NbNi in R-3m
functional: r²SCAN
formation energy per atom: -0.21 eV atom⁻¹
measured: NbNi (phase not stated): formation enthalpy = -45.2 kJ/mol, or -0.234 eV/atom

monoclinic Ba₂PSbZn in #11
functional: r²SCAN+rVV10
average Ba Bader charge: 1.34 e
average Zn Bader charge: 0.17 e
average Sb Bader charge: -1.29 e
average P Bader charge: -1.55 e

Ca2NiPtSn4 in Amm2
functional: r²SCAN
average interband ε₂ between 800 and 2500 nm: 23

monoclinic BiO₆PuSr₂ in #12
functional: r²SCAN+U
volume per atom: 15.9 Å³ per atom

monoclinic AlBa₂Ga₃ in #8
functional: r²SCAN
per-atom electron population of the occupied Ba(5p) states: 5.9
normalized first moment of the occupied Ba 5p projected density of states about EF: -14.07 eV
per-atom electron population of the occupied Ga(4s) states: 1.3
normalized first moment of the occupied Ga 4s projected density of states about EF: -6.29 eV
per-atom electron population of the occupied Ga(4p) states: 2.5
normalized first moment of the occupied Ga 4p projected density of states about EF: -2.46 eV

rhombohedral Ga₁₅In₂Mg₂ in #166
functional: r²SCAN
per-atom electron population of the occupied Ga(4p) states: 2.0
normalized first moment of the occupied Ga 4p projected density of states about EF: -3.87 eV

Rh3IrGe4 in Pm
functional: r²SCAN
C11: 350 GPa
C12: 144 GPa
C13: 136 GPa
C22: 160 GPa
C23: 158 GPa
C33: 274 GPa

Au2GaBi in Pmmn
functional: r²SCAN
intensity reflection coefficient at 450 nm: 70 %
intensity reflection coefficient at 550 nm: 76 %
intensity reflection coefficient at 633 nm: 78 %
intensity reflection coefficient at 650 nm: 78 %

brownmillerite Sr2In2O5 in Ima2
functional: HSE
calculated band gap: 2.30 eV

Ti3Rh4Zn in P4/mmm
functional: r²SCAN
Ti 3d partial density of states at the Fermi level per eV per Ti atom: 1.11
Rh 4d partial density of states at the Fermi level per eV per Rh atom: 0.66
Zn 3d partial density of states at the Fermi level per eV per Zn atom: 0.007

tetragonal F₁₂NaSc₄ in #139
functional: r²SCAN
magnitude of the Sc quadrupole coupling constant: 7.32 MHz
frequency of the uppermost Sc NQR line: 1.57 MHz

monoclinic Ba₂La₃S₆ in #12
functional: r²SCAN+rVV10
NN La–S separation: 2.90 Å
NN Ba–S separation: 3.16 Å

monoclinic CoPZr in #11
functional: r²SCAN
ε1 at 633 nm: 6.6
absorptive part ε2 of the complex permittivity for 633 nm light: 25

tetragonal K₂Na₂SSe in #99
functional: r²SCAN+rVV10
NN Na–S separation: 2.80 Å
NN Na–Se separation: 2.88 Å
NN K–S separation: 3.19 Å
NN K–Se separation: 3.24 Å

Sc3IrZn in Cmcm
functional: r²SCAN
average Bader volume of Sc: 13.4 Å3
average Bader volume of Ir: 33.0 Å3
average Bader volume of Zn: 22.6 Å3

ScVCu4Zn2 in P4/mmm
functional: r²SCAN
shear modulus G: 51.7 GPa
elastic modulus (E): 136 GPa
ν: 0.32
crystal density: 7.41 g/cm³
bulk modulus: 123 GPa
universal anisotropy factor AU: 3.1

Ca3Ga2Ge4O14 in C2
functional: r²SCAN
C46: 7.1 GPa

monoclinic C₂H₈Cl₃CuN in #15
functional: r²SCAN+rVV10
average Bader volume of N: 10.3 Å3
average Bader volume of H: 5.4 Å3
average Bader volume of Cu: 11.7 Å3
average Bader volume of C: 9.6 Å3
average Bader volume of Cl: 29.5 Å3

monoclinic BNi₃O₅ in #10
functional: r²SCAN+U
per-atom electron population of the occupied Ni(3d) states: 8.2
normalized first moment of the occupied Ni 3d projected density of states about EF: -3.14 eV
per-atom electron population of the occupied B(2p) states: 1.0
normalized first moment of the occupied B 2p projected density of states about EF: -5.73 eV
per-atom electron population of the occupied O(2p) states: 5.1
normalized first moment of the occupied O 2p projected density of states about EF: -3.95 eV

orthorhombic FrKTe in #62
functional: r²SCAN+rVV10
NN K–Te separation: 3.47 Å
NN Fr–Te separation: 3.90 Å

monoclinic DyK₃La₂Te₆ in #12
functional: r²SCAN+rVV10
per-atom electron population of the occupied Te(5s) states: 1.7
centroid of the occupied Te 5s PDOS (E_VBM = 0): -9.78 eV
per-atom electron population of the occupied Te(5p) states: 4.8
centroid of the occupied Te 5p PDOS (E_VBM = 0): -1.37 eV

Pd3In2As in Cmcm
functional: r²SCAN
interband ε2 at 0.5 eV: 85
interband ε2 at 0.75 eV: 61
interband ε2 at 1 eV: 39
interband ε2 at 1.25 eV: 28
interband ε2 at 1.5 eV: 22
interband ε2 at 2 eV: 14

hexagonal GeNi₃V₂ in #194
functional: r²SCAN
formation energy per atom: -0.28 eV atom⁻¹

orthorhombic In₄Pd₄Sr₃ in #71
functional: r²SCAN
volume-normalized absorption cross section of a small nanosphere in water (400–700 nm): 24 μm²/μm³
volume-normalized absorption cross section of a small nanosphere in water (700–1350 nm): 5.3 μm²/μm³